Computed values

With hybrid DFT (HSE06), we obtain for substitutional indium (In_Hf) near the interface in an amorphous HfO2-on-In2O3 stack, both layers amorphous (0.4 Å into the amorphous HfO2 from interface 1, at a site bonded to 6 O) (remark: one site in one model; a metastable level; not converged with the cell's size; this method missed its lab check) an E(0/-1) − EV, with EV of amorphous In2O3 of 1.17 eV, a (0/-1) charge transition level below the CBM of amorphous In2O3 of 0.87 eV, an E(0/-1) − EV, with EV of amorphous HfO2 of 1.47 eV and a (0/-1) charge transition level below the CBM of amorphous HfO2 of 4.09 eV.